Calculated properties

## Cd2MgWO6 [I4/m, no. 87]
PBEsol0 results
theoretical minimum direct energy gap: 3.766 eV

## ordered In0.25Ga0.75Se [P3m1, no. 156], uniaxial [11-20] strain of -1.2%
PBE+D3(BJ) results
theoretical minimum direct energy gap: 0.654 eV

## CsNaS [P4/nmm]
PBE0@PBE results
theoretical minimum direct energy gap: 4.194 eV

## rutile germanium dioxide
GW (G0W0 from PBE) results
theoretical minimum direct energy gap: 3.056 eV
lab value: band gap 4.68 eV (rutile)

## Ca3SiTe [P-6m2, no. 187]
DFT (r2SCAN) results
theoretical minimum direct energy gap: 0.673 eV

## ordered Hf0.4Zr0.6O2 [R-3m, no. 166]
mBJ results
theoretical minimum direct energy gap: 4.952 eV

## HfSiC2 [P3m1, no. 156]
HSE06@PBE results
theoretical minimum direct energy gap: 1.995 eV

## rock-salt PbTe [Fm-3m], +2.4% uniaxial strain along [001], other dimensions held
GW (G0W0 from PBE) results
theoretical minimum direct energy gap: 1.064 eV
lab value: unstrained PbTe (rocksalt, Fm-3m): smallest direct gap 0.32 eV (300 K, direct)

## HfGe2SiO8 [C2/m, no. 12]
HSE06@PBE results
theoretical minimum direct energy gap: 4.244 eV

## ordered W0.75Mo0.25Se2, 2D slab, with the lattice vectors of W3MoS8
DFT (PBEsol) results
theoretical minimum direct energy gap: 1.395 eV

## Sn2CO6 [C2, no. 5]
GW (G0W0 from PBE) results
theoretical minimum direct energy gap: 3.835 eV

## lead zirconate (PbZrO3) [Amm2, no. 38]
DFT (PBE) results
theoretical minimum direct energy gap: 2.903 eV

## Mg2SSe [P3m1], at 4 GPa
mBJ results
theoretical minimum direct energy gap: 4.503 eV

## 8H-ZnS [P63mc], -1% biaxial strain in the (0001) plane
HSE06@PBE results
theoretical minimum direct energy gap: 3.210 eV
lab value: unstrained ZnS (8H, P63mc): band gap 3.83 eV

## CdZnSn2O6 [R3, no. 146], biaxial ε∥ = -0.75%, (10-10) plane
DFT-LDA results
theoretical minimum direct energy gap: 1.420 eV

## PtSSe, sheet, +0.8% biaxial strain in its plane
GFN1-xTB (tight binding) results
theoretical minimum direct energy gap: 1.333 eV

## cadmium oxide (CdO) [F-43m, no. 216]
hybrid DFT (HSE06) results
theoretical minimum direct energy gap: 0.993 eV
lab value: CdO (rocksalt, Fm-3m): smallest direct gap 2.35 eV (direct optical gap)

## ordered Sc0.875Ga0.125N [P2/m, no. 10]
DFT (PBE) results
theoretical minimum direct energy gap: 0.236 eV

## LiLaV2O7 [I-4m2, no. 119]
AM05 results
theoretical minimum direct energy gap: 0.521 eV

## ordered AlP0.75As0.25 [Amm2, no. 38], biaxial ε∥ = -1%, (001) plane
GW (G0W0 from PBE) results
theoretical minimum direct energy gap: 2.178 eV

## TaNbN2 [Cm]
DFT (PBE) results
theoretical minimum direct energy gap: 0.728 eV

## Lu2Ge2O5 [P-3m1, no. 164]
hybrid DFT (HSE06) results
theoretical minimum direct energy gap: 1.639 eV

## MgCdSn2O6 [R3, no. 146], uniaxial [0001] strain of +3%
DFT (PBE) results
theoretical minimum direct energy gap: 1.813 eV

## GaBP2 [P-4m2, no. 115]
PW91 results
theoretical minimum direct energy gap: 0.778 eV